First-principles data

amorphous form of InGaZnO$_{4}$, Zn atom (bonded to 4 O; 2.74 Å from the defect) at an O vacancy holding one H (charge -1; as H on metal; the missing O was bonded to 2 In and 2 Zn; nearest metals In at 2.0 Å, Zn at 2.0 Å, In at 2.5 Å, Zn at 2.8 Å and Ga at 3.6 Å)
functional: HSE06 on r2SCAN geometries
remark: such values missed their lab check; a learned potential made the glass; it may ionize in a larger cell; metals trap two of the electrons, and in HSE06 such forms are almost never as stable as charge +1
quadrupole coupling C_Q of ⁶⁷Zn: 26.9 MHz

amorphous indium gallium zinc oxide with an atomic ratio of In:Ga:Zn = 1:1:4, Zn atom (bonded to 4 O; 2.59 Å from the defect) at interstitial H (charge +1; as a hydroxyl; nearest metals Zn at 2.3 Å, Zn at 2.4 Å, Zn at 2.4 Å, Zn at 2.6 Å and Zn at 2.7 Å)
functional: HSE06 on r2SCAN geometries
remark: such values missed their lab check; a learned potential made the glass; includes a lasting rearrangement of the glass
quadrupole coupling C_Q of ⁶⁷Zn: 27.9 MHz

amorphous In-Ga-Zn oxide (In:Ga:Zn = 4:2:3), Zn atom (bonded to 4 O at 1.89 to 2.03 Å), defect-free, quenched sample 6
functional: DFT (r2SCAN)
remark: such values missed their lab check; a learned potential made the glass
quadrupole coupling C_Q of ⁶⁷Zn: 24.7 MHz
field-gradient asymmetry η: 0.20

amorphous indium-zinc oxide (1:5 In:Zn), Zn atom (neighbours O at 1.93, 1.96 and 2.00 Å; H at 1.72 Å; nearest metal Zn at 2.65 Å; 1.72 Å from the defect) at interstitial H (charge -1; as H on metal; nearest metals Zn at 1.7 Å, Zn at 1.9 Å, Zn at 2.3 Å, Zn at 2.6 Å and Zn at 3.1 Å)
functional: DFT (r2SCAN)
remark: such values missed their lab check; a learned potential made the glass; usually not the lowest form at this charge; the sign means little, as η is near 1
quadrupole coupling C_Q of ⁶⁷Zn: -15.1 MHz
field-gradient asymmetry η: 0.91

amorphous gallium-zinc oxide (1:1 Ga:Zn), Zn atom (bonded to 4 O at 1.88 to 2.01 Å), quenched structure 2, no defects
functional: DFT (r2SCAN)
remark: such values missed their lab check; a learned potential made the glass
quadrupole coupling C_Q of ⁶⁷Zn: -19.3 MHz
field-gradient asymmetry η: 0.62

amorphous indium gallium zinc oxide with an atomic ratio of In:Ga:Zn = 3:1:2, Zn atom (bonded to 4 O; 3.01 Å from the defect) at an O vacancy holding one H (charge -1; as H on metal; the missing O was bonded to 3 In and 1 Zn; nearest metals Zn at 1.7 Å, In at 2.1 Å, In at 2.4 Å, In at 2.5 Å and In at 3.5 Å)
functional: DFT (r2SCAN)
remark: such values missed their lab check; a learned potential made the glass; it may ionize in a larger cell; metals trap two of the electrons, and in HSE06 such forms are almost never as stable as charge +1
quadrupole coupling C_Q of ⁶⁷Zn: -17.4 MHz
field-gradient asymmetry η: 0.78

amorphous indium gallium zinc oxide with an atomic ratio of In:Ga:Zn = 1:3:2, Zn atom (bonded to 4 O; 3.70 Å from the defect) at an O vacancy holding one H (charge +1; as H on metal; the missing O was bonded to 1 In, 1 Ga and 1 Zn; nearest metals Zn at 1.7 Å, Ga at 2.0 Å, In at 2.6 Å, Ga at 3.1 Å and Ga at 3.2 Å)
functional: LAK on r2SCAN geometries
remark: such values missed their lab check; a learned potential made the glass
quadrupole coupling C_Q of ⁶⁷Zn: 18.3 MHz

amorphous indium gallium zinc oxide with an atomic ratio of In:Ga:Zn = 1:1:2, Zn atom (neighbours O at 1.90, 1.96, 1.99 and 2.13 Å; nearest metal Ga at 2.72 Å; 2.5 Å from the defect) at interstitial H (charge +1; as a hydroxyl; nearest metals In at 2.5 Å, Zn at 2.5 Å, In at 2.7 Å, In at 2.7 Å and Zn at 2.7 Å)
functional: HSE06 on r2SCAN geometries
remark: such values missed their lab check; a learned potential made the glass
quadrupole coupling C_Q of ⁶⁷Zn: -21.6 MHz
field-gradient asymmetry η: 0.29

amorphous indium-zinc oxide (1:1 In:Zn), Zn atom (bonded to 4 O; 2.64 Å from the defect) at interstitial H (charge +1; as a hydroxyl; nearest metals Zn at 2.4 Å, In at 2.5 Å, Zn at 2.6 Å, In at 2.7 Å and Zn at 2.7 Å)
functional: LAK on r2SCAN geometries
remark: such values missed their lab check; a learned potential made the glass; includes a lasting rearrangement of the glass
quadrupole coupling C_Q of ⁶⁷Zn: 19.2 MHz

amorphous In-Ga-Zn oxide (In:Ga:Zn = 2:1:2), Zn atom (bonded to 4 O; 3.89 Å from the defect) at an O vacancy holding one H (charge -1; as H on metal; the missing O was bonded to 3 In and 1 Ga; nearest metals Ga at 1.6 Å, In at 2.2 Å, In at 2.4 Å, In at 2.5 Å and Ga at 3.4 Å)
functional: LAK on r2SCAN geometries
remark: such values missed their lab check; a learned potential made the glass; it may ionize in a larger cell; metals trap two of the electrons, and in HSE06 such forms are almost never as stable as charge +1; includes a lasting rearrangement of the glass
quadrupole coupling C_Q of ⁶⁷Zn: 27.0 MHz

amorphous indium gallium zinc oxide with an atomic ratio of In:Ga:Zn = 1:3:6, Zn atom (bonded to 5 O; 3.86 Å from the defect) at an O vacancy (charge +2; the missing O was bonded to 4 Zn; nearest metals Zn at 2.2 Å, Zn at 2.3 Å, Zn at 2.5 Å, Zn at 2.6 Å and Zn at 2.7 Å)
functional: DFT (r2SCAN)
remark: such values missed their lab check; a learned potential made the glass
quadrupole coupling C_Q of ⁶⁷Zn: -20.3 MHz
field-gradient asymmetry η: 0.20

amorphous In-Zn oxide (In:Zn = 1:3), Zn atom (with a share of the trapped electrons; neighbours O at 1.95, 1.97 and 2.10 Å; nearest metal Zn at 2.37 Å; 2.16 Å from the defect) at interstitial H (charge -1; as a hydroxyl; nearest metals Zn at 2.0 Å, Zn at 2.2 Å, Zn at 2.6 Å, In at 2.6 Å and Zn at 2.7 Å)
functional: HSE06 on r2SCAN geometries
remark: such values missed their lab check; a learned potential made the glass; it may ionize in a larger cell; metals trap two of the electrons, and in HSE06 such forms are almost never as stable as charge +1; the sign means little, as η is near 1
quadrupole coupling C_Q of ⁶⁷Zn: -15.7 MHz
field-gradient asymmetry η: 0.94

amorphous In-Ga-Zn oxide (In:Ga:Zn = 2:1:3), Zn atom (with a share of the trapped electrons; neighbours O at 1.96, 2.01 and 2.07 Å; nearest metal In at 2.59 Å; 3.77 Å from the defect) at an O vacancy holding one H (charge -1; as H on metal; the missing O was bonded to 2 In and 2 Zn; nearest metals Zn at 1.9 Å, In at 1.9 Å, Zn at 2.3 Å, In at 2.6 Å and Zn at 3.7 Å)
functional: HSE06 on r2SCAN geometries
remark: such values missed their lab check; a learned potential made the glass; it may ionize in a larger cell; metals trap two of the electrons, and in HSE06 such forms are almost never as stable as charge +1
quadrupole coupling C_Q of ⁶⁷Zn: 15.4 MHz
field-gradient asymmetry η: 0.38

amorphous indium gallium zinc oxide with an atomic ratio of In:Ga:Zn = 1:2:1, Zn atom (bonded to 4 O; 3.28 Å from the defect) at an O vacancy holding one H (charge -1; as H on metal; the missing O was bonded to 2 In and 1 Ga; nearest metals Ga at 1.6 Å, In at 1.9 Å, In at 2.3 Å, In at 3.2 Å and Zn at 3.3 Å)
functional: HSE06 on r2SCAN geometries
remark: such values missed their lab check; a learned potential made the glass; metals trap two of the electrons, and in HSE06 such forms are almost never as stable as charge +1
quadrupole coupling C_Q of ⁶⁷Zn: -23.4 MHz

amorphous In-Ga-Zn oxide (In:Ga:Zn = 2:2:1), Zn atom (bonded to 4 O; 2.41 Å from the defect) at interstitial H (charge -1; as a hydroxyl; nearest metals Zn at 2.4 Å, Ga at 2.5 Å, In at 2.5 Å, In at 3.0 Å and Ga at 3.2 Å)
functional: LAK on r2SCAN geometries
remark: such values missed their lab check; a learned potential made the glass; it may ionize in a larger cell; metals trap two of the electrons, and in HSE06 such forms are almost never as stable as charge +1
quadrupole coupling C_Q of ⁶⁷Zn: -23.6 MHz

amorphous In-Ga-Zn oxide (In:Ga:Zn = 2:1:1), Zn atom (bonded to 4 O; 3.54 Å from the defect) at interstitial H (charge -1; as a hydroxyl; nearest metals Ga at 2.3 Å, Zn at 2.5 Å, In at 2.7 Å, In at 2.8 Å and Zn at 2.8 Å)
functional: HSE06 on r2SCAN geometries
remark: such values missed their lab check; a learned potential made the glass; it may ionize in a larger cell; metals trap two of the electrons, and in HSE06 such forms are almost never as stable as charge +1; includes a lasting rearrangement of the glass; the sign means little, as η is near 1
quadrupole coupling C_Q of ⁶⁷Zn: 16.6 MHz